Computed values

Formula & System & Functional & Remark & Infrared intensity (per cell, field normal to the surface) [km/mol] \\
\hline
pristine Ru(0001) slab & band of the in-plane vibration of H bonded to three Ru (the lower in wavenumber of 2 such; one mode per cell) at the reacting site after the step NH3 → NH2* + H* (NH3 dissociates at a bond to H), 1.0 nm² cell & r2SCAN+rVV10 & not checked against measurements; the product may have lower forms & 0.0 \\